First-principles data

## bare Si0.5Ge0.5(100), with buckled dimers (p(2×2)), recoil ejection of Ge from the surface, kick 50° from the outward normal at a random open azimuth to the Ge atom, which has 2 Ge-Ge and 1 Ge-Si bonds to the surface and is outermost, 1.22 nm² cell at 0 K, one trajectory after a recoil of 11.74 eV
r²SCAN molecular dynamics results
restoring force F acting on the recoiling Ge atom at 153.13 fs: 0.78 eV/Å
restoring force F acting on the recoiling Ge atom at 193.26 fs: 0.39 eV/Å